2H-CuInO2 in P6_3/mmc, #194, P = 8 GPa
functional: DFT-HSE06
calculated band gap: 1.91 eV

tetragonal AsB2N in P-4m2, #115, -1% biaxial strain parallel to (001)
functional: DFT-PBEsol
volume: 9.3 Å³/atom

TaNbN2 in P-3m1
functional: DFT-PBEsol
lattice constant a: 2.951 Å
lattice constant c: 11.07 Å
density: 12.01 g/cm³
mean distance to the nearest neighbour: 2.190 Å

wurtzite ZnS in P63mc, -0.5% uniaxial strain along [0001]
functional: Stillinger-Weber (force field)
lowest optical phonon at the zone centre (negative if imaginary): 87.14 cm⁻¹